| Crystal | System | Functional | Remark | Transition level ε(0/2−) measured down from the CBM [eV] | Transition level ε(0/2−) measured from the VBM [eV] |
|---|---|---|---|---|---|
| oxygen interstitial (O_i) in amorphous InGaZnO₄ | where the defect of charge 0 is a peroxide species, first O coordinated to Ga at 1.91 Å and In at 2.13 Å, second to In at 2.19 and 2.33 Å | HISS | a learned potential made the glass; not checked against measurements, and a related check on crystals missed; one site in one model; includes a lasting rearrangement of the glass | 1.39 | 2.06 |